Simulation summary

Hg6S2SeTe3 [Cm], +1% equibiaxial strain in (001) by MACE-MPA-0+D3(BJ) (machine-learned potential) -> energy relative to the unstrained cell 0.781 meV/atom, mean in-plane stress, positive in tension 0.409 GPa